Computed values

Calculations on an O atom (bonded to 2 In and 2 Zn; 2.83 Å from the defect) at an O vacancy (charge 0; the missing O was bonded to 1 In, 1 Ga and 2 Zn; nearest metals Ga at 1.8 Å, In at 2.3 Å, Zn at 2.5 Å, Zn at 2.5 Å and Zn at 3.2 Å) in amorphous InGaZnO4 with LAK on r2SCAN geometries (remark: such values missed their lab check; a learned potential made the glass) yield a ¹⁷O quadrupole coupling constant (C_Q) of -0.93 MHz.